compound & case & theory & remark & electric quadrupole coupling constant C_Q of the ²H nucleus [MHz] & EFG asymmetry parameter η \\
\hline
amorphous ternary oxide containing indium and gallium in a mole ratio of 1 to 5 & H atom (of a hydroxyl; nearest O at 0.973 and 1.90 Å; its O has Ga at 2.02 Å (which has 5 O), Ga at 2.03 Å (5 O)) at interstitial H (charge -1; as a hydroxyl; nearest metals Ga at 2.3 Å, Ga at 2.5 Å, Ga at 2.6 Å, Ga at 2.7 Å and Ga at 2.9 Å) & r2SCAN & such values missed their lab check, which had only other elements; a learned potential made the glass; metals trap two of the electrons, and in HSE06 such forms are almost never as stable as charge +1; includes a lasting rearrangement of the glass & 0.268 & 0.05 \\